- a-Ga2O3, Ga atom (bonded to 5 O; to 6 O without the defect; 2.92 Å from the defect) at interstitial H (charge -1; as a hydroxyl; nearest metals Ga at 2.3 Å, Ga at 2.3 Å, Ga at 2.4 Å, Ga at 2.5 Å and Ga at 2.9 Å): r2SCAN meta-GGA (remark: not checked against measurements; a learned potential made the glass; metals trap two of the electrons; includes a lasting rearrangement of the glass; without the cell's charged background, about 0.2 eV higher per unit of positive charge; with the core hole its sign may differ) initial-state contribution to the Ga 1s binding energy shift from the average over Ga atoms in the defect-free film 0.45 eV, Ga 1s binding energy shift in the initial-state approximation, relative to the same atom without the defect -0.04 eV
- amorphous Ga-Zn mixed oxide with a molar Ga-to-Zn ratio of 5:1, Ga atom (bonded to 5 O; 3.57 Å from the defect) at an O vacancy holding one H (charge -1; as H on metal; the missing O was bonded to 2 Ga and 1 Zn; nearest metals Ga at 1.6 Å, Ga at 1.6 Å, Zn at 2.3 Å, Ga at 2.9 Å and Ga at 3.1 Å): r2SCAN meta-GGA (remark: not checked against measurements; a learned potential made the glass; metals trap two of the electrons; without the cell's charged background, about 0.2 eV higher per unit of positive charge; with the core hole its sign may differ) initial-state contribution to the Ga 1s binding energy shift from the average over Ga atoms in the defect-free film -0.29 eV, Ga 1s binding energy shift in the initial-state approximation, relative to the same atom without the defect -0.11 eV